Computed values

ordered Si₀.₅Ge₀.₅S₂ (P1) was studied in PBEsol+D3 (remark: doubtful: it includes the strain energy of another functional's geometry), where its formation enthalpy equals -0.59 eV/atom.
Ru₆Cu₂IrCo₆ (Cm) ([001] axis strained uniaxially by -1.6%) was studied in HSE06 (remark: not the ground state), where its theoretical band gap E_g equals 0.00 eV.
Sc₄FeZn₃ (P4/mmm) was studied in GGA-PBEsol, where its V/N equals 17.1 Å3/atom.
NbP₂ (niobium diphosphide) (C2/m) (+3% (001) biaxial strain) was studied in r²SCAN, where its strain-induced change in total energy equals 24.93 meV/atom and its average in-plane normal stress (+ tensile, − compressive) equals 7.895 GPa.
RbGeBi (P6₃mc) was studied in r²SCAN+D3(BJ), where its V/N equals 35.7 Å3/atom.
Mn₃Fe₃PdNi (Cmme) was studied in MACE-MPA-0 (machine-learned potential), where its polycrystalline shear modulus in the Voigt-Reuss-Hill approximation equals 46.40 GPa, its isotropic Young's modulus in the Voigt–Reuss–Hill (VRH) scheme equals 125.2 GPa, its highest phonon frequency at q = 0 for the cell used in the calculation equals 267.6 cm⁻¹, its E − E(C2/m ordering) equals -13.31 meV/atom, its Hill-averaged Poisson ratio equals 0.348 and its aggregate compressional wave velocity V_P equals 4.966 km s⁻¹.
SrMgAg₂Ga₂ (P-3m1) was studied in OFR2, where its DOS within ~0.2 eV of E_F equals 0.399 states/eV per atom.
SnCN₂ (P6₃/mmc) was studied in MGGAC, where its DOS within ~0.2 eV of E_F equals 0.052 states/eV per atom.
Within GGA-PBEsol, ScPtAuCu (Pmmm) (at the lattice parameters of ScPtNiCu) is found to have a DOS within ~0.2 eV of E_F of 0.621 states/eV per atom, an average Fermi velocity of 3.568 10⁵ m/s, a polycrystalline shear modulus in the Voigt-Reuss-Hill approximation of 69.46 GPa, an isotropic Young's modulus in the Voigt–Reuss–Hill (VRH) scheme of 192.9 GPa, a Hill-averaged Poisson ratio of 0.389 and an aggregate compressional wave velocity V_P of 5.022 km s⁻¹.
Sr4Al5Si (Amm2) was studied in HSE06, where its DOS within ~0.2 eV of E_F equals 0.319 states/eV per atom.
Within PET-OMat-S (machine-learned potential), Ta5V4Co (P4/mmm) is found to have a polycrystalline shear modulus in the Voigt-Reuss-Hill approximation of 38.50 GPa, an isotropic Young's modulus in the Voigt–Reuss–Hill (VRH) scheme of 107.8 GPa, an elastic stiffness c11 of 242.5 GPa, an elastic stiffness c12 of 160.7 GPa, an elastic stiffness c13 of 143.7 GPa and an elastic stiffness c33 of 249.7 GPa.
Within GGA-PBEsol, Ni₅IrGe₃ (Amm2) is found to have a V/N of 12.0 Å3/atom.